Computed values

1. AlOF in the amorphous phase, ligand transfer F* + In(CH3)3 → CH3* + InF(CH3)2, which hands CH3 to a top Al atom (originally bonded to 4 F and 2 O), 1.39 nm^2 surface supercell: r²SCAN+rVV10 (remark: one site of one small amorphous model; the starting site has a lower form) r(C–Al) for the newly formed bond, product 1.93 Å
2. Al-adatom-stabilized clean AlN(0001̄)-(2×2) surface, reaction C3H8(g) → CH(CH3)2* + H* (dissociative adsorption; CH(CH3)2 goes to the Al adatom and H to the N rest atom) at an adatom and the nearest rest atom (bare Al and bare N), periodic surface cell, 1.00 nm²: r²SCAN+rVV10 r(C-Al), bond formed, in the product geometry 1.97 Å, r(H-N), bond formed, in the product geometry 1.02 Å